1. Bi₂TeO₆ [Cmce, No. 64]: DFT (PBEsol) hole mass (harmonic mean over directions) 2.646 m_e, median energy of the optical transitions 6.431 eV
2. Ce₂HfO₆ [P-3m1, No. 164], -1% [0001] uniaxial strain: DFT (PBEsol) hole mass (harmonic mean over directions) 1.801 m_e, energy relative to the unstrained cell 0.768 meV/atom, uniaxial stress, positive in tension -1.840 GPa